[r2SCAN] Zr₂N₂O [C2/m], (100)-oriented surface, 15.6 Å film: calculated smallest direct gap = 2.165 eV
[r2SCAN] FeCoPt2Ni3 [P2/m]: density of states within about 0.4 eV of the Fermi level = 0.889 states/eV per atom, spin polarisation near the Fermi level = -65.67 %, largest spin moment on one atom = 3.116 μB
[PBEsol] Ga₆P₃AsSb₂ [P3m1], Ge_Sb defect (site 2 of 2), 1 in 6: substitution energy = 0.00 eV
[HSEsol] La4PtPd3 [Pmm2], neutral La vacancy (next to 3 Pd and 4 Pt), 32-atom cell: density of states within about 0.4 eV of the Fermi level = 0.608 states/eV per atom
[AM05] La₃SeS₂ [P-3m1], neutral Laᵢ defect, 24-atom cell, from the pure elements (remark: doubtful: it includes the strain energy of another functional's geometry): defect formation energy = 4.73 eV
[HSE06] AgCuIn₄ [Cccm], Ni_Cu defect, 1 in 6 (remark: doubtful): density of states within about 0.4 eV of the Fermi level = 0.318 states/eV per atom
[PBEsol] Ti₆CON [P4₂nm]: density of states within about 0.4 eV of the Fermi level = 0.523 states/eV per atom, shear modulus (Hill average) = 112.5 GPa, Young's modulus (Hill average) = 285.3 GPa, highest zone-centre vibration of the computed cell = 696.3 cm⁻¹, Poisson's ratio (Hill average) = 0.269
[r2SCAN] TiRuIrSn [I-4m2], Bi_Sn defect, 1 in 8: density of states within about 0.4 eV of the Fermi level = 0.329 states/eV per atom
[rigid-ion Morse (force field)] ordered Sr₀.₅Ca₀.₅ZrO₃ [Pmn2₁]: volume = 13.5 Å³ per atom
[LDA] ordered Sc₅Sb₁.₅As₁.₅ [P-62m], neutral Sbᵢ defect, 32-atom cell: density of states within about 0.4 eV of the Fermi level = 0.810 states/eV per atom
[r2SCAN] Fe₂PtPd [P4/mmm], (110)-oriented surface, 5.7 Å film: work function = 4.74 eV
[r2SCAN] TiMo₃ [Cmmm], (010)-oriented surface, 9.0 Å film (remark: doubtful): density of states within about 0.2 eV of the Fermi level = 1.077 states/eV per atom
[v2-sregTM] AuAg [Pmma]: density of states within about 0.2 eV of the Fermi level = 0.280 states/eV per atom, mean Fermi velocity = 11.86 10⁵ m/s
[r2SCAN] RuIr₄ [I4/m], (100)-oriented surface, 15.1 Å film: work function = 5.11 eV
[LDA] A15 Nb3Pt [Pm-3n], Hf substituting for Pt, 1 in 8: density of states within about 0.4 eV of the Fermi level = 1.041 states/eV per atom
[r2SCAN] Pt3Cu2Al10 [I4/mmm], Co substituting for Cu, 1 in 4: density of states within about 0.4 eV of the Fermi level = 0.387 states/eV per atom
[r²SCAN+SOC] Na₆MgSn₂ [C2/m] (remark: doubtful: it includes the strain energy of another functional's geometry): energy of formation = -0.21 eV per atom
[PBEsol] CuGaAl [P4/nmm], (100)-oriented surface, 4.1 Å film (remark: doubtful): work function = 4.52 eV
[r2SCAN] ZrNiSi [I4/mmm], (001) surface, 19.4 Å film: mean distance to the nearest neighbour = 2.487 Å, distance between the film's outermost nuclei = 16.98 Å, shortest distance between two atoms = 2.355 Å
[PET-OMat-S (machine-learned potential)] In₅GaAs₄Sb₂ [Pmm2], Al_In defect (site 1 of 5), 1 in 10: substitution energy = -0.35 eV
[r²SCAN+D4] ordered In₀.₇₅Ga₀.₂₅As [P3m1], (11-20)-oriented surface, 4.2 Å film: electron affinity = 3.54 eV
[PBEsol] Co8LiZn3Ge4 [I4/mmm]: energy of formation = -0.16 eV per atom
[r2SCAN] CsCl-type CoSi, Re_Co defect, 1 in 16: lattice constant a = 2.779 Å, mean distance from the doped site to its 8 nearest neighbours = 2.459 Å, change in volume per atom = 1.800 %
[rev-vdW-DF2] SrRh₆As₄ [P-6m2], Sn_As defect (9-fold site), 1 in 12: density of states within about 0.4 eV of the Fermi level = 0.507 states/eV per atom